[HSE06 with spin-orbit coupling] orthorhombic Ga3Sb2HTe (Cmc21): valence-band-edge valley splitting calculated with HSE06 = 0.000 meV, direct–fundamental bandgap difference ΔE_g in HSE06 with SOC = 0.25 eV
[HSE06 with spin-orbit coupling] SrPbSnI6 (R3m): valence-band-edge valley splitting calculated with HSE06 = 0.000 meV
[HSE06 with spin-orbit coupling] Li2GeTe3 (Cmc21): valence-band-edge valley splitting calculated with HSE06 = 0.000 meV, direct–fundamental bandgap difference ΔE_g in HSE06 with SOC = 0.41 eV
[HSE06 with spin-orbit coupling] K2Bi2Ta2WO12 (R-3): valence-band-edge valley splitting calculated with HSE06 = 0.000 meV
[HSE06 with spin-orbit coupling] Sb2Te3 (C2/m): valence-band-edge valley splitting calculated with HSE06 = 0.000 meV
[HSE06 with spin-orbit coupling] trigonal RbZn2AsTe (P3m1): valence-band-edge valley splitting calculated with HSE06 = 0.000 meV